Computed values

PBEsol+SOC run on hexagonal vanadium digermanide (#180), on the lattice of TiGe2 (remark: doubtful) finished: highest spin moment of any atom = 0.156 Bohr magnetons